{"compound": "Mo₃Si (trimolybdenum silicide)", "space_group": "#223", "system": "vacancy-mediated Bi diffusion, on Mo's site, paired with a vacancy of Mo", "method": "r2SCAN", "Bader charge of Bi (in the lowest state) [e]": 0.10, "magnetic moment of Bi (in the lowest state) [μB]": 0, "relaxation volume (in the lowest state) [Å³]": 3.1, "shortest Bi-Si distance (in the lowest state) [Å]": 2.77, "shortest Bi-Mo distance (in the lowest state) [Å]": 2.84}
{"compound": "initially clean Al(111) with 3.6 Br atoms added per nm²", "system": "recoil ejection of AlBr from the surface, kick along the outward normal to the group AlBr as a whole, which has 6 Al-Al bonds to the surface and whose Al lies 2.35 Å below the highest atom, 0.83 nm² cell at 0 K", "method": "RPBE on r²SCAN geometries", "remark": "the same calculation in r2SCAN missed its lab check on differences between elements' cohesive energies", "frozen-atom removal energy (to take neutral AlBr far away with every atom frozen) [eV]": 1.83}